ZrRuTe in F-43m by QSGW with the vertex => band gap by QSGW with the vertex 1.57 eV, least direct gap by QSGW with the vertex 1.57 eV
Sc3Zr2CN4 in R-3m by DFT-r2SCAN => magnetic moment 0.00 μB per atom
Ba4SnTe5 in I4, interstitial H by the study of a defect (r2SCAN, against HSE06's band edges) => defect's formation energy in mid-gap, under the growth that favours it 1.65 eV
PtTi15O32 in C2 by DFT-r2SCAN => volume 10.3 Å³ per atom
(0001) Cu3Ir3S8 surface in R-3m by DFT-r2SCAN (remark: on (0001), nearest to Cu and S) => barrier to splitting adsorbed H2O in r2SCAN 1.09 eV, barrier to splitting gaseous H2O in r2SCAN 0.35 eV, energy of H2O's fragments side by side in r2SCAN 0.32 eV, transition-state energy for splitting H2O in r2SCAN 0.35 eV
Na3Fe3Te2O12 garnet by r2SCAN+U (remark: the magnetic order is undecided) => largest atomic moment 3.78 μB, magnetisation 0.00 T, lead of parallel spins over the best other order -34 meV per magnetic atom
Aurivillius-phase SrBi2Ta2O9 in Cmc2_1 by DFT-HSE06 => calculated least direct gap 3.78 eV; vs measured: band gap 3.94 eV (photoconductivity)
Ni3SiH in P4/mbm by DFT-r2SCAN => volume 8.9 Å³ per atom
(001) Nb2Se surface in P4/nmm by vdW-DF-cx => surface energy 0.28 J/m²
Cd4ZnTe5 in R3m by r2SCAN+rVV10 => density 5.75 g/cm³, energy above competing phases 14 meV/atom, cohesive energy 2.46 eV/atom
needle-like SrHfSe3 in Pnma by DFT-r2SCAN => magnetic moment 0.00 μB per atom
Li2Sn3O7 in P-1 by r2SCAN+rVV10 => formation energy -1.90 eV per atom
YAl(BO3)2 in Ibam by DFT-r2SCAN => shear modulus 53 GPa, Young's modulus 140 GPa
(101) Ge2SiN4 surface in P2_1/m by DFT-r2SCAN (remark: may be polar) => surface energy 2.67 J/m²
Ga8SbAs7 in F-43m, V(As) center by a hydrogen-like model (on r2SCAN's band mass) (remark: a hydrogen-like estimate) => distance of the anion vacancy's deepest level from a band edge, by DD-RSH-CAM 0.01 eV, defect's donor level by DD-RSH-CAM, below the conduction-band bottom 0.01 eV
Cd2SnSe4 in I-4, Cu(i) center by r2SCAN+rVV10 (remark: may include the filling of a band) => binding energy of one added Cu atom -0.67 eV